DFT results

G₀W₀@r2SCAN gives AcBaC4 (space group C2/m, No. 12) (start: r²SCAN) a G0W0 quasiparticle lifetime of electrons 2 eV above the Fermi level of 2.6 fs, a G0W0 electron inelastic scattering length at 2 eV of 2.0 nm and a G0W0 electron inelastic scattering length at 5 eV of 0.7 nm.
HISS gives Cd4AsPI2 (space group Pc) a calculated bandgap energy Eg from HISS of 2.15 eV and a calculated excess of the smallest direct bandgap over the fundamental bandgap at the HISS level of 0.00 eV.
the Bethe-Salpeter equation (on r2SCAN's bands) gives CaCs2P2O6 (space group R-3m, No. 166) an Eb^BSE (lowest singlet exciton) of 1.451 eV, a first bright exciton energy above S1 of 0.000 meV, an energy of the first non-dark singlet exciton relative to the lowest singlet of 0.000 meV, a total oscillator strength density of the lowest-lying bright exciton of 0.28 per nm³, a f_osc (first bright exciton, optimal polarization) of 0.4 per nm³ and an E(S1) − E(T1) of 744.6 meV.
r2SCAN+rVV10 predicts that CdCu2P8 (space group P2_1/c, No. 14) has a volume of 17.9 Å³ per atom.
SCAN predicts that WHgSr2O6 (space group P2_1/c, No. 14) has a calculated Eg (direct) of 2.33 eV.
DD-r2SCANH with spin-orbit coupling predicts that Li2Ge2S5 (space group Pmm2, No. 25) has a DD-r²SCANH Eg(min. direct) − Eg(fundamental) of 0.00 eV.
r2SCAN gives AgCuP4 (space group Pc, No. 7) a shear elastic modulus of 47.2 GPa and a Young's modulus of 120 GPa.
r2SCANh gives ZnTiN2 (space group Cm) a volume of 10.6 Å³ per atom.